First-principles data

Compound & Symmetry & Case & Theory & Compression modulus [GPa] & lab value \\
\hline
MnFe$_{2}$Ni$_{3}$ & P4/mmm & - & MACE-MPA-0 (machine-learned potential) & 143 & - \\
MgO & P4$_{2}$/mnm & - & DFT-PBEsol & 110 & MgO (periclase, Fm-3m): bulk modulus = 162.8 GPa (298 K, adiabatic, Voigt-Reuss-Hill average) \\
BiNbBr$_{8}$ & C2/m & - & PET-OMat-S+D3(BJ) (machine-learned potential) & 12 & - \\
Ru$_{5}$CuAl$_{6}$ & Cmmm & - & PET-OMAD-S (machine-learned potential) & 186 & - \\
YSc$_{2}$In$_{2}$N$_{5}$ & Imm2 & - & PET-MAD-S 1.6 (machine-learned potential) & 185 & - \\
SrMg2P2 & P-3m1 & - & DFT-PBE & 54 & - \\
cubic Rb$_{2}$S & - & - & DFT-PBE & 16 & - \\
TiNb$_{3}$N$_{2}$ & Imm2 & - & PET-OMat-S (machine-learned potential) & 190 & - \\
PbSbS$_{2}$Br & C2/m & - & DFT-PBEsol & 32 & - \\
ordered Cs$_{0.5}$Na$_{0.5}$Cl & R$\bar{3}$m & - & PET-OMAD-S (machine-learned potential) & 18 & - \\
ordered Cd$_{0.75}$Mg$_{0.25}$S$_{0.5}$Se$_{0.5}$ & Cmm2 & - & PET-OMat-S (machine-learned potential) & 49 & - \\
LiPdAl$_{2}$ & Fm$\bar{3}$m & at 5 GPa & rev-vdW-DF2 & 130 & - \\
Ta$_{2}$Ru$_{2}$IrCo$_{3}$ & C2/m & - & MACE-MPA-0 (machine-learned potential) & 265 & - \\
ordered Rh$_{3}$Ge$_{0.5}$Si$_{0.5}$ & P4/mmm & - & PET-OMat-S (machine-learned potential) & 223 & - \\
ordered Ba$_{0.5}$Sr$_{0.5}$HfO$_{3}$ & Fm$\bar{3}$m & - & DFT-PBEsol & 170 & - \\
ZnSiBi$_{2}$ & P3m1 & - & PET-MAD-S 1.6 (machine-learned potential) & 42 & - \\